DFT-LDA run on Pd3PtSn4 (Pm) (remark: doubtful: it includes the strain energy of another functional's geometry) finished: energy of mixing from PdSn and PtSn in the Pnma structure = -7.023 meV/atom
r2SCAN+D3(BJ) run on NbSnS2Se2 (P-6m2) (remark: without LO-TO splitting) finished: highest zone-center phonon = 370 cm⁻¹
GGA-PBEsol run on LiHgSeI (R3m) finished: formation energy = -0.8 eV per atom
GGA-PBEsol run on MgAu2Zn (P4/mmm) finished: calculated band gap = 0.0 eV
SCAN+rVV10 run on Ti3C2V (P63/mmc) finished: volume = 12 Å³ per atom
SevenNet-0 (machine-learned potential) run on BaMgGaSn2 (I-4m2) finished: bulk modulus = 33 GPa
HSE run on NbCoIrSi2 (I-4m2) finished: elastic constant C44 = 80.92 GPa, Poisson's ratio (Hill average) = 0.301, longitudinal speed of sound in a polycrystal = 6.273 km/s, transverse speed of sound in a polycrystal = 3.346 km/s, elastic Debye temperature = 465.2 K
GGA-PBEsol run on LiRuF6 (P312), ε_biax = +3% in the (11-20) plane finished: largest spin moment on one atom = 1.718 μB, energy relative to the unstrained cell = 3.669 meV/atom, mean in-plane stress, positive in tension = 1.510 GPa
GGA-PBEsol run on Co8SnGe (C2/m) finished: formation energy = 0.2 eV per atom
WC run on Pt4NiPd3Si4 (I-42m) (remark: doubtful: it includes the strain energy of another functional's geometry) finished: formation energy = -0.6 eV per atom
WC run on LiGeSb (P6_3mc) finished: density of states within about 0.2 eV of the Fermi level = 0.156 states/eV per atom
MACE-MPA-0 (machine-learned potential) run on GaGe2Sb (I-42d) finished: volume = 27 Å³ per atom
HSE run on MgMnSn (P4/nmm) finished: lowest optical phonon at the zone centre (negative if imaginary) = 76.27 cm⁻¹
HSE run on Nb5Ru3 (P4/mmm) finished: density of states within about 0.2 eV of the Fermi level = 0.737 states/eV per atom
GGA-PBEsol run on Ni2Ga2Al (P-3m1) finished: resistivity times mean free path, ρλ (along c) = 15.29 10⁻¹⁶ Ω m²
GGA-PBEsol run on Ta6AgPd3 (Amm2), with the lattice vectors of Ta6AgAu3 finished: density of states within about 0.2 eV of the Fermi level = 0.677 states/eV per atom
r²SCAN run on MgCu2SnSeTe3 (Cm) finished: density = 5.348 g/cm³, mean distance to the nearest neighbour = 2.535 Å, lattice constant a = 8.658 Å, lattice constant b = 8.665 Å, lattice constant c = 7.427 Å, β of the conventional cell = 125.3 °
optB88-vdW run on Ba3CaTe4 (Cmmm), ε_biax = -1% in the (001) plane finished: energy relative to the unstrained cell = 1.610 meV/atom, mean in-plane stress, positive in tension = -0.645 GPa
GGA-PBEsol run on YScIn2N4 (P4mm), ε_biax = -2% in the (001) plane finished: energy relative to the unstrained cell = 9.839 meV/atom, mean in-plane stress, positive in tension = -6.340 GPa
GW (G0W0 from PBE) run on MgHgS2 (P-4m2) finished: calculated smallest direct gap = 2.036 eV
GGA-PBEsol run on In5Ga2P5As2 (R3m), at 3 GPa finished: calculated band gap = 0.3 eV
GGA-PBEsol run on InAl2BN4 (P-42m), external pressure of 7.5 GPa finished: calculated smallest direct gap = 2.148 eV
rev-vdW-DF2 run on Mg3HfTi2Ir3Ga3 (Imm2) (remark: doubtful: it includes the strain energy of another functional's geometry) finished: energy of mixing from MgTiIrGa and MgHfIrGa in the F-43m structure = -2.952 meV/atom
WC run on HfZnAl2 (Cmmm) finished: volume = 16 Å³ per atom